Simulation summary

splitting of Si(OSiH3)2(CH3)–OSiH3 (a cluster mimicking low-k organosilica) at the Si–O bond by F⁻ in water, associative attack at 1 molar etchant, with 3 more water molecules included explicitly / LC-ωPBE-D3(BJ)/SMD//B3LYP-D4 (remark: this method missed its lab check) / free energy of the pre-reaction complex with respect to the isolated reactants at 25 °C 49.0 kJ mol⁻¹ / Gibbs free energy of the first transition state (Si-F bond formation) relative to the separated reactants at 25 °C 67.5 kJ mol⁻¹ / relative Gibbs energy of the intermediate adduct (25 °C, separated reactants taken as zero) 57.0 kJ mol⁻¹ / Gibbs free energy of TS2 (Si–O bond cleavage) relative to the separated reactants at 25 °C 90.9 kJ mol⁻¹ / Gibbs free energy change from the separated reactants to the product complex at 25 °C 69.6 kJ mol⁻¹